DFT results

Crystal & Symmetry & Method & Remark & Energy of mixing from Ga3PO7 and Sc3PO7 in the R3m structure [meV/atom] \\
\hline
monoclinic Sc2GaPO7 & Cm & PBEsol & doubtful: it includes the strain energy of another functional's geometry & -18.96 \\